Simulation summary

r²SCAN run on Pb4SSe2Te in C2/m, +1.5% biaxial strain in the (001) plane, other dimensions held (remark: doubtful) finished: mean electron effective mass = 0.16 m_e
LDA run on InAlWO₆ in P-31c finished: mean electron effective mass = 0.92 m_e
mTASK run on SnF₄ in C2/c, at 3 GPa finished: mean electron effective mass = 0.62 m_e
r2SCAN+D3(BJ) run on LiH₃O₂ in C2/m finished: mean electron effective mass = 0.55 m_e
GGA-PBEsol run on AuAlSiO₄ in I-4 finished: mean electron effective mass = 0.44 m_e
r2SCAN+rVV10 run on C₁₀H₁₀Br₂N₂Pd in C2/m, -1% biaxial strain in the (100) plane (remark: doubtful) finished: mean electron effective mass = 1.57 m_e
TASK run on SnCl₃Br in Pmn2₁, at 0.5 GPa finished: mean electron effective mass = 1.68 m_e
GGA-PBEsol run on MgHg₂ZnTe₄ in Pmm2 finished: mean electron effective mass = 0.04 m_e
r2SCAN+rVV10 run on Pb₂CdZnO₂S₂ in P3m1 (remark: doubtful) finished: mean electron effective mass = 0.39 m_e
GGA-PBEsol run on FrCsAu₆Se₄ in C2/m, +2.4% biaxial strain in the (010) plane, other dimensions held (remark: doubtful) finished: mean electron effective mass = 0.33 m_e
HSE06+D3(BJ) run on C₂HCl₅ in Pnma, +1.6% uniaxial strain along [001] finished: mean electron effective mass = 1.80 m_e
r²SCAN run on Pd2GeO6 in C2/m finished: mean electron effective mass = 0.97 m_e
rVV10 run on C6H10Br2HgN2S4 in P-1 finished: mean electron effective mass = 1.75 m_e
vdW-DF3-opt2 run on CaPAsO₆ in P312 finished: mean electron effective mass = 0.57 m_e
r2SCAN+rVV10 run on Pt₂NiPdO₈ in P-1 (remark: doubtful) finished: mean electron effective mass = 1.85 m_e
r2SCAN+D3(BJ) run on C4H5BrN2O in P-1, -3% biaxial strain in the (001) plane, other dimensions held (remark: doubtful) finished: mean electron effective mass = 3.77 m_e